First-principles data

1. Pd2CoSb8 in P-1: PET-OMat-S (machine-learned potential) formation energy per atom -0.12 eV per atom
2. Sn2MgCaP4O16 in C2/m: DFT (r2SCAN) formation energy per atom -2.52 eV per atom
3. Cu3O in P-31m: MACE-MPA-0 (machine-learned potential) formation energy per atom -0.24 eV per atom
4. AlNi2P in P2_1/c: hybrid DFT (HSE06) (remark: doubtful: it includes the strain energy of another functional's geometry) formation energy per atom -0.62 eV per atom
5. CoY2MgO6 in R-3: hybrid DFT (HSE06) (remark: doubtful: it includes the strain energy of another functional's geometry) formation energy per atom -2.69 eV per atom
6. Pt4Rh3Ru2 in C2/m: mBEEF (remark: doubtful: it includes the strain energy of another functional's geometry) formation energy per atom -0.04 eV per atom
7. PtSn2Se5S in Cm: LAK (remark: doubtful: it includes the strain energy of another functional's geometry) formation energy per atom -0.37 eV per atom
8. Ti2Bi2O7 in C2/m: DFT (LDA) (remark: doubtful: it includes the strain energy of another functional's geometry) formation energy per atom -2.37 eV per atom
9. Ni8PtPdCo2 in C2/m: DFT (PBEsol) formation energy per atom 0.00 eV per atom
10. LaAsP in P2_1/c: hybrid DFT (HSE06) formation energy per atom -1.22 eV per atom
11. ordered Nb0.75Ta0.25CoSi in Pmm2: PET-OMat-S (machine-learned potential) formation energy per atom -0.30 eV per atom
12. PbSnRh6 in Cmmm: DFT (LDA) (remark: doubtful: it includes the strain energy of another functional's geometry) formation energy per atom -0.08 eV per atom
13. ordered Cd0.75Hg0.25S0.75Se0.25 in Cm: vdW-DF2 (remark: doubtful: it includes the strain energy of another functional's geometry) formation energy per atom -0.49 eV per atom
14. HgAg2Br4 in I-42m: DFT (LDA) (remark: doubtful: it includes the strain energy of another functional's geometry) formation energy per atom -0.52 eV per atom
15. Ru6WTi2Ta3 in Imm2: PET-OMat-S (machine-learned potential) formation energy per atom -0.39 eV per atom
16. Ba3Sr3Bi2SbCl3 in Cm: DFT (PBEsol) formation energy per atom -1.54 eV per atom
17. Cs3Ag2Cl3Br2 in I4/mmm: PET-OMAD-S (machine-learned potential) formation energy per atom -1.36 eV per atom
18. Ni3CoRh12 in P4/mmm: vdW-DF (remark: doubtful: it includes the strain energy of another functional's geometry) formation energy per atom 0.07 eV per atom
19. CoRhMnGe in F-43m: MS1 (remark: doubtful: it includes the strain energy of another functional's geometry) formation energy per atom -0.54 eV per atom
20. Ba3CaLa2N4 in Pm: r2SCAN+D3(BJ) formation energy per atom -1.07 eV per atom
21. Pt3Ti5 in Cmmm: DFT (r2SCAN) formation energy per atom -0.77 eV per atom
22. Ti7NbN8 in R-3m: DFT (PBEsol) formation energy per atom -1.83 eV per atom
23. Ni12Sn3Sb in P4/mmm: AM05 (remark: doubtful: it includes the strain energy of another functional's geometry) formation energy per atom -0.25 eV per atom
24. WNbTe4 in Cm: DFT (LDA) (remark: doubtful: it includes the strain energy of another functional's geometry) formation energy per atom -0.22 eV per atom